Calculated properties

diamond cubic Si in Fd-3m, Co on Si's site, charge -1, spin 1, about Cs symmetry, nucleus: Si with 1 Co at 2.31 Å and 3 Si at 2.33 to 2.38 Å, 2.31 Å from the atom with the most spin, mean of 2 alike / r2SCAN on HSE06 geometries (remark: the isotropic part lacks core polarization) / isotropic part of the ²⁹Si hyperfine tensor 1.36 MHz / ²⁹Si anisotropic HFCC A_aniso (A∥ = A_iso + 2A_aniso) -1.74 MHz